First-principles data

LDA gives GeSi5C6 [No. 25] an atomic volume of 10.5 Å3/atom.